{"formula": "CS2", "sg": "P42/mnm", "case": "at 0.5 GPa", "xc": "r2SCAN+rVV10", "remark": "doubtful", "hole mass (harmonic mean over directions) [m_e]": 0.983}
{"formula": "Sr6N2BiP", "sg": "Fm-3m", "xc": "r2SCAN", "hole mass (harmonic mean over directions) [m_e]": 0.267}
{"formula": "KBaP", "sg": "F-43m, no. 216", "case": "(110) in-plane biaxial strain of -2.4%", "xc": "AK13", "remark": "doubtful", "hole mass (harmonic mean over directions) [m_e]": 1.829}
{"formula": "Cs₄Au₂PSb", "sg": "Amm2, no. 38", "xc": "TM", "hole mass (harmonic mean over directions) [m_e]": 0.988}
{"formula": "C₁₄H₄Se₁₂", "sg": "P2₁, no. 4", "case": "at the lattice parameters of C₁₄H₄S₁₂", "xc": "LDA", "hole mass (harmonic mean over directions) [m_e]": 0.990}
{"formula": "B5AlN4P2", "sg": "R3", "xc": "GFN1-xTB (tight binding)", "hole mass (harmonic mean over directions) [m_e]": 0.627}
{"formula": "BaTeH6", "sg": "C2", "xc": "PBEsol", "hole mass (harmonic mean over directions) [m_e]": 0.969, "shear modulus (Hill average) [GPa]": 10.00, "Young's modulus (Hill average) [GPa]": 26.13, "Poisson's ratio (Hill average)": 0.307, "longitudinal speed of sound in a polycrystal [km/s]": 2.914}
{"formula": "nickel selenite (NiSeO₃)", "sg": "Pnma, no. 62", "case": "(001) in-plane biaxial strain of -3%", "xc": "PBEsol", "remark": "not the ground state; doubtful", "hole mass (harmonic mean over directions) [m_e]": 1.709}
{"formula": "Cd₄ZnS₅", "sg": "R3m, no. 160", "case": "(0001) in-plane biaxial strain of +1.6%", "xc": "r2SCAN", "hole mass (harmonic mean over directions) [m_e]": 0.376, "energy relative to the unstrained cell [meV/atom]": 3.552, "mean in-plane stress, positive in tension [GPa]": 1.601}
{"formula": "TlNbOBr₄", "sg": "C2, no. 5", "case": "(010) in-plane biaxial strain of -0.8%", "xc": "r2SCAN+rVV10", "hole mass (harmonic mean over directions) [m_e]": 0.597, "energy relative to the unstrained cell [meV/atom]": 0.573, "mean in-plane stress, positive in tension [GPa]": -0.343}
{"formula": "C₁₈H₁₀Cl₂O₂S₂", "sg": "P-1, no. 2", "case": "ε = -3.6% along [100], all other strain components zero", "xc": "HISS", "remark": "doubtful", "hole mass (harmonic mean over directions) [m_e]": 6.476}
{"formula": "Zn₃InAlS₆", "sg": "R3, no. 146", "xc": "r2SCAN", "hole mass (harmonic mean over directions) [m_e]": 0.725}
{"formula": "Pb₄Hf₃O₁₀", "sg": "I4/mmm, no. 139", "xc": "PBEsol", "hole mass (harmonic mean over directions) [m_e]": 0.577}
{"formula": "C₄H₁₆B₅NO₁₁", "sg": "P1, no. 1", "case": "(001) in-plane biaxial strain of +1.5%", "xc": "HSE06+D3", "remark": "doubtful", "hole mass (harmonic mean over directions) [m_e]": 8.064}
{"formula": "MgSn₅O₆", "sg": "P4mm, no. 99", "case": "(001) in-plane biaxial strain of -2%", "xc": "rev-vdW-DF2", "hole mass (harmonic mean over directions) [m_e]": 1.080, "energy relative to the unstrained cell [meV/atom]": 8.129, "mean in-plane stress, positive in tension [GPa]": -3.572}
{"formula": "Ga₄Al₂As₃P₃", "sg": "P3m1, no. 156", "xc": "PBEsol", "hole mass (harmonic mean over directions) [m_e]": 0.192, "shear modulus (Hill average) [GPa]": 45.99, "Young's modulus (Hill average) [GPa]": 115.2, "elastic constant C11 [GPa]": 147.7, "elastic constant C12 [GPa]": 47.63}
{"formula": "Na₂InBiI₆", "sg": "R3, no. 146", "xc": "LDA", "hole mass (harmonic mean over directions) [m_e]": 0.727}
{"formula": "phosphoric acid (H₃PO₄)", "sg": "Cm, no. 8", "case": "P = 1 GPa", "xc": "r2SCAN+D3(BJ)", "remark": "doubtful", "hole mass (harmonic mean over directions) [m_e]": 2.883}
{"formula": "PF3", "sg": "Ama2", "xc": "r2SCAN+D4", "remark": "doubtful", "hole mass (harmonic mean over directions) [m_e]": 5.231}
{"formula": "LiAlC₄N₄", "sg": "P-43m, no. 215", "xc": "SCAN+rVV10", "remark": "doubtful", "hole mass (harmonic mean over directions) [m_e]": 7.578}
{"formula": "lithium tantalate (LiTaO₃)", "sg": "Cmmm, no. 65", "xc": "LDA", "hole mass (harmonic mean over directions) [m_e]": 2.028}
{"formula": "Rb₃K₂LiSb₂", "sg": "R-3m, no. 166", "xc": "TASK", "remark": "doubtful", "hole mass (harmonic mean over directions) [m_e]": 1.812}
{"formula": "CTl₄Cl₆O", "sg": "R3m, no. 160", "xc": "GLLB-SC", "remark": "doubtful", "hole mass (harmonic mean over directions) [m_e]": 1.313}
{"formula": "gallium dibromide (GaBr₂)", "sg": "C2/m, no. 12", "case": "P = 6 GPa", "xc": "LDA", "hole mass (harmonic mean over directions) [m_e]": 0.514}